Calculated properties

a free-standing (001) slab of polar orthorhombic (Pca21) HfO2 with 4 cation layers (top and bottom surfaces each with 2 adsorbed H2O per 26 Å² cell, polar direction c) was studied in LDA on r2SCAN+rVV10 geometries (remark: not checked against measurements), where its energy of the parent bulk crystal relative to the bulk monoclinic (P21/c) phase equals 48.6 meV per cation.
a free-standing (111) film of 5 cation layers cut from cubic P-43m ZrO2 (in-plane lattice relaxed, with areas as cut, bare, held to its symmetry) was studied in one-shot HSE06 on r2SCAN+rVV10 orbitals and geometries (remark: not checked against measurements), where its energy of the parent bulk crystal relative to the bulk monoclinic (P21/c) phase equals 126.6 meV per cation.
Within LDA on r2SCAN+rVV10 geometries, a free-standing (001) slab of polar orthorhombic (Pca21) Hf0.5Zr0.5O2 with 6 cation layers (polar c axis, alternating Hf and Zr planes, relaxed in-plane lattice parameters, as-cut areas used, clean surfaces labeled by the as-cut polarization) (remark: not checked against measurements) is found to have an energy of the parent bulk crystal relative to the bulk monoclinic (P21/c) phase of 43.9 meV per cation.